Calculated properties

formula  symmetry  system  method  vacuum work function [eV]
NdFe4B4  P42/n  (110) surface  r2SCAN meta-GGA  2.55